Formula, Symmetry, Theory, Bulk modulus [GPa]
trigonal GaAl2As2Sb, No. 156, PBEsol, 63